DFT results

DFT-r2SCAN predicts that an O atom (bonded to 1 In and 2 Ga; 2.80 Å from the defect) at an O vacancy (charge 0; the missing O was bonded to 2 Ga and 1 Zn; nearest metals Ga at 1.6 Å, Ga at 1.6 Å, Zn at 2.0 Å, Zn at 3.8 Å and In at 3.8 Å) in InGaZnO4 with an amorphous structure (remark: such values missed their lab check; a learned potential made the glass) has an electric quadrupole coupling constant C_Q of the O-17 nucleus of 6.34 MHz and an asymmetry parameter of the nuclear quadrupole interaction of 0.34.